unimolecular decomposition [LaCl2(NiPr2)]⁺ → LaCl2 + [NiPr2]⁺ (rearranged) in the gas phase by ωB97M-V//ωB97X-D3(BJ) (remark: not checked against measurements) → dissociation energy at 0 K 1.19 eV
gas-phase dissociation NbCl5(SMe2)⁺ (in loosely held pieces) → NbCl4(SMe2)⁺ + Cl by ωB97M-V//ωB97X-D3(BJ) (remark: not checked against measurements; DFT may falsely share the charge between the ion's pieces) → dissociation energy at 0 K 1.30 eV
gas-phase dissociation Co(MeCp)(chd)⁺ → Co(chd)⁺ + MeCp, chd: 1,3-cyclohexadiene by ωB97M-V//ωB97X-D3(BJ) (remark: not checked against measurements; the double hybrid and the other functionals disagree) → dissociation energy at 0 K 3.55 eV
gas-phase dissociation GaCp3⁺ (rearranged) → GaCp2 + Cp⁺ by ωB97M-V//ωB97X-D3(BJ) (remark: not checked against measurements) → dissociation energy at 0 K 3.31 eV